Computed values

(100)-oriented PtAg3 surface (Pm-3m), top layer 2 Ag, then PtAg / r2SCAN / workfunction: 4.33 eV
NaErS2 (R-3m), Zr on the Er site / HSE06 (remark: further charges may be stable; 4f levels left out) / E(+1/0) - E_VBM: 2.66 eV / E_CBM - E(+1/0): 0.60 eV / E(0/-1) - E_VBM: 3.24 eV / E_CBM - E(0/-1): 0.01 eV